Computed values

SiGe(11-20) slab (P3m1), hydrogen-terminated film, 7.9 Å thick
functional: DFT-PBEsol
slab thickness between the outermost non-H nuclei: 5.979 Å
minimum pair distance r_min (H atoms omitted): 2.351 Å